First-principles data

1. SrCa3N2F2 (space group R-3m, no. 166): r²SCAN heat of formation -2.19 eV atom⁻¹
2. NbPb2CGe2 (space group I-4m2, no. 119): GGA-PBEsol heat of formation 0.92 eV atom⁻¹